Computed values

A (001)-oriented film of tantalum disilicide (TaSi2) (around 8 angstroms thick, outermost silicon swapped out for aluminum) was studied in rVV10, where its density of states within about 0.2 eV of the Fermi level equals 0.317 states/eV per atom. Within GGA-PBEsol, a (11-20)-oriented film of TaSiC2 (about 10 Å thick, orientation given in the ordered crystal's axes, with niobium in place of the outermost tantalum) is found to have a mean distance to the nearest neighbour of 1.906 Å, a height between the outermost atoms of 8.131 Å and a distance from a replaced site to the nearest atom of the rest of the film of 1.991 Å.